Simulation summary

crystal & method & computed min. direct gap [eV] & measured \\
\hline
chalcopyrite CuAlTe$_2$ & r²SCANh & 2.29 & band gap = 2.06 eV \\